| compound | symmetry | functional | result |
|---|---|---|---|
| Sc<sub>4</sub>MgPbS<sub>8</sub> | F-43m, cubic | a calculation of effective masses (r2SCAN on HSE06's structure, without spin-orbit coupling) | electron effective mass in the lightest direction 0.76 m_0; maximum directional electron effective mass 0.76 m_0; m*<sub>DOS</sub>,e 1.17 m_0; energy separation to the next conduction band at the CBM 0.00 eV; smallest splitting between the lowest and next conduction bands near the conduction band minimum 0.00 eV; splitting between the spin-up and spin-down conduction band minima 0.00 eV |
| Sb4TeS5 | Pmn21 | r2SCAN+D4 | electron effective mass in the lightest direction 0.19 m_0; maximum directional electron effective mass 8.88 m_0; energy separation to the next conduction band at the CBM 0.02 eV; smallest splitting between the lowest and next conduction bands near the conduction band minimum 0.00 eV; splitting between the spin-up and spin-down conduction band minima 0.00 eV; m<sub>h</sub>* along the lightest direction 0.60 m_0 |